evGW@r²SCAN gives TiPtSi (#216) a calculated band gap of 1.46 eV.
r²SCAN+D3(BJ)-ATM+SOC gives baddeleyite-type TaNO (+0.8% (010) biaxial strain) a calculated band gap of 2.36 eV. When unstrained TaNO (P21/c) is measured, the band gap is 2.4 eV (powder, metal-loaded photocatalyst).